Simulation summary

Q: What does r2SCAN meta-GGA give for the trirutile-type MnSb2O6(110) surface?
A: The WF is 6.00 eV.